First-principles data

hexagonal Ta5N6 (11-21) surface (space group P6_3/mcm) by r²SCAN => surface energy per unit area 2.34 J/m²
cubic AlBe2 (space group Fd-3m) by r²SCAN => magnetic moment 0.00 μB/atom
Co5Te8 (space group P-3m1), (0001) surface by r²SCAN => surface energy per unit area 0.38 J/m²
hexagonal MgAgLuTe3 (space group P6_3mc), temperature: 300 by r²SCAN => κL,c(300 K) from DFT (r2SCAN) + phonon BTE 0.69 W/(m K)
TaGe2P4 (space group R3m) by r²SCAN+D4 => atomic volume 20.2 A^3/atom
TiTaVO6 (space group Pc) by r²SCAN+U => E_form -3.05 eV per atom
cubic Ir3HfH (space group Pm-3m), gap: HSE06, wavelength: 365, period: 100, width: 30, height: 150 by r²SCAN, with independent particles => Re(ñ) of the film at 365 nm 4.53, film extinction coefficient at 365 nm 3.07
HgBe3I8 (space group Cc) by r²SCAN => density 2.26 g cm⁻³, E_compound − E_competing phases 22 meV per atom, cohesion energy 2.40 eV per atom
ScHf2TiN4 (space group Cmmm), (201) surface by PBEsol => surface energy per unit area 1.61 J/m²
CuTiO3 (space group P-1) by HSEsol => largest atomic magnetic moment 0.74 Bohr magnetons, volume magnetization μ0M 0.00 T, energy advantage of parallel spin alignment over the best alternative arrangement -4 meV per magnetic atom
Ba2CaWO6 (space group I4/m) by r²SCAN+U => E_form -3.07 eV per atom
tetragonal NH4WO3 (110) surface (space group P-4m2) by r²SCAN => work function Φ 2.24 eV
tetragonal Sn4In4Ca (211) surface (space group I4/mmm) by r²SCAN => surface energy per unit area 0.35 J/m²
Zr2SiAsSe2 (space group P-4m2) by r²SCAN => plasma frequency anisotropy ωp,mid/ωp,max along the principal axes 1, total solar absorptance of a smooth, flat surface 53 %, visible light transmittance of a film 10 nm thick 30 %, −ε1/ε2 at 633 nm 0.00, R(633 nm) 42 %, reflectivity difference ΔR between polarisations at λ = 633 nm 1 points
monoclinic Pt3MnO8 (space group P2/m) by HSE06 => magnetic moment 0.12 μB/atom
tetragonal Mo2B (space group I4/m) by anisotropic Eliashberg theory in PBEsol => Tc obtained by solving the anisotropic Eliashberg equations 10.2 K; vs measured: Mo2B (I4/mcm): superconducting temperature = 4.74 K